Fe6Ga2C (No. 123) was studied in r2SCAN, where its magnetization equals 0.61 T and its spin polarization at EF equals -8 %.
Fr3KTe2O8 (No. 164) was studied in r2SCAN, where its splitting of the top two valence bands equals 0.00 eV.
MgAg2In (No. 194) was studied in r2SCAN, where its unscreened Drude plasma frequency ħω_p equals 6.72 eV, its minimum unscreened plasma energy over polarizations equals 6.60 eV, its lowest volume plasmon energy Ep equals 9.53 eV, its total solar absorptance of an opaque surface equals 33 %, its T_vis of a 10 nm film equals 14 % and its spectral extent of optical hyperbolicity equals 0.00 eV.
NiPt3Cu12 (P4/mmm) was studied in r2SCAN, where its calculated E_gap with SO coupling equals 0.00 eV.